DFT results

| formula | symmetry | case | functional | remark | Sharvin conductance [G₀] | ballistic conductance normalised to cross-sectional area [×10¹⁵ S/m²] | area-normalized ballistic conductance relative to bulk | CRTA conductivity divided by the bulk value at identical τ |
|---|---|---|---|---|---|---|---|---|
| cubic W | Im-3m | free-standing [100] nanowire (d = 1.7 nm), longitudinal transport at 300 K, 45 atoms per period | RPBE on rescaled r2SCAN geometries | not checked against measurements; the k-mesh may miscount a channel | 26.5 | 0.893 | 0.991 | 0.533 |